1. Mg2HgZnTe4 (P3m1), (11-20) surface, 4.5 Å film: DFT-PBEsol E_vac − E_CBM 3.31 eV
2. CoNi₇ (Fm3̄m): DFT-PBEsol DOS within ~0.4 eV of E_F 1.434 states/eV per atom, spin polarisation near the Fermi level -68.84 %, largest single-site spin moment (m_max) 1.682 μB, enthalpy of mixing ΔH_mix with respect to pure Fm3̄m nickel and Fm3̄m cobalt 4.743 meV atom⁻¹
3. Al₂InN₃ (Imm2): TPSS (remark: doubtful: it includes the strain energy of another functional's geometry) enthalpy of formation -0.92 eV atom⁻¹
4. AgAuS₄SnSr (C2): DFT-PBEsol (remark: doubtful: the gap is so narrow that the bands may be inverted) effective mass of electrons 0.37 m₀
5. CoHfRuZr (F4̄3m), (110) facet, d_slab = 4.5 Å: PBEsol+DMFT computed band gap 0.00 eV
6. GeO₈SiSn₂ (Imm2), (100) facet, d_slab = 9.7 Å: MS-PBEl valence band maximum below the vacuum level 7.24 eV
7. Cs2SnHgBr6 (Fm-3m), neutral Sn interstitial, 40-atom cell: DFT-r2SCAN (remark: doubtful: the moment doesn't fit the electron count, so bands are partly filled on this k-mesh) total magnetization of the cell 1 μB, largest single-site spin moment (m_max) 0.434 μB
8. hexagonal diamond silicon, Cu at a substitutional site, site fraction 1/72: DFT-r2SCAN (remark: doubtful) energy of substitution 1.89 eV
9. FeCo3B4 (Pm), Ga substituting for Co (site 1 of 3), 1 in 12: DFT-PBEsol energy of substitution 2.02 eV
10. Rb2ScAgF6 (Fm-3m), neutral Rb vacancy, 30-atom cell, from the pure elements: WC ΔE_f 4.88 eV
11. In₂S₂Se₂Zn (P1), P substitutional on S (site 2 of 2), site fraction 1/10: DFT (LDA) (remark: doubtful) computed largest energy gap near the Fermi level 0.457 eV
12. Hf2Zr3TiN6 (C2/m), Sc substituting for Hf, 1 in 6: r2SCAN+rVV10 DOS within ~0.4 eV of E_F 0.355 states/eV per atom